When a P_C center (next to 3 Ta and 3 V) in monoclinic Ta3V2C5 [C2/m, monoclinic] (substituted fraction x = 1/15) is calculated with r2SCAN+SOC (remark: doubtful: it includes the strain energy of another functional's geometry), the substitution energy E_sub is 1.11 eV.
We ran r2SCAN+rVV10 on a S_F center in a sheet of AcFBrI (substituted fraction x = 1/9) (remark: doubtful: it includes the strain energy of another functional's geometry) and found that its substitution energy E_sub is 5.86 eV.
When a Fe_Ga center in hexagonal InGaO3 (substituted fraction x = 1/6) is calculated with HSE06 (remark: doubtful: two programs disagree under PBEsol), the substitution energy E_sub is 0.68 eV.
When a Sb_Te center (site 2 of 2) in rhombohedral RbScTe2 [R3m, rhombohedral] (substituted fraction x = 1/14) is calculated with r²SCAN (remark: doubtful), the substitution energy E_sub is 2.12 eV.
When an O_N center (site 4 of 6) in trigonal Hf3Ta2NbN6 [P3m1, trigonal] (substituted fraction x = 1/24) is calculated with SCAN+rVV10 (remark: doubtful: it includes the strain energy of another functional's geometry), the substitution energy E_sub is -0.99 eV.
When an Al_Ni center in hexagonal HfNiP [P-6m2, hexagonal] (substituted fraction x = 1/12) is calculated with r2SCAN+rVV10, the substitution energy E_sub is 2.10 eV.
When a Zn_In center (site 2 of 2) in tetragonal Pd12AuIn3 [P4/mmm, tetragonal] (substituted fraction x = 1/6) is calculated with r2SCAN+SOC (remark: doubtful: it includes the strain energy of another functional's geometry), the substitution energy E_sub is 0.69 eV.
We ran r2SCAN+rVV10 on a Zn_Ag center in tetragonal silver aluminum telluride [I-42d, tetragonal] (substituted fraction x = 1/8) (remark: doubtful: it includes the strain energy of another functional's geometry) and found that its substitution energy E_sub is 0.91 eV.